When LaTiSc2O6 [R32] is calculated with PBEsol, the atomic volume is 12.3 Å³/atom.

When GdCo4B4 [P42/nmc] is calculated with PBE+U, the atomic volume is 9.8 Å³/atom.

When K2AgFeF6 [Fm-3m] (+2% uniaxial strain along [111]) is calculated with LDA+U (remark: not the ground state), the atomic volume is 14.6 Å³/atom.

We ran PET-OMAD-S+D3(BJ) (machine-learned potential) on WMoS2Se2 [P-6m2] (+1% biaxial strain in the (0001) plane) and found that its atomic volume is 17.7 Å³/atom.